Formula	Symmetry	Case	Theory	Result
CSi3	#115	+1.2% biaxial strain in the (001) plane	LDA	cell volume per atom 14.5 Å³/atom
ordered AlAs0.5Sb0.5	#156	-	r²SCAN+D4	mh* (harmonic average over directions) 0.266 m₀
TaWGe2Si2	C2/m	+3% biaxial strain in the (010) plane	PBEsol	strain-induced change in total energy 26.13 meV per atom; mean biaxial stress (tension positive) 9.371 GPa
SnSi4C5	Imm2	-	GFN1-xTB (tight binding)	modulus of rigidity (Hill average) 121.1 GPa; Young's modulus (Voigt–Reuss–Hill average) 301.0 GPa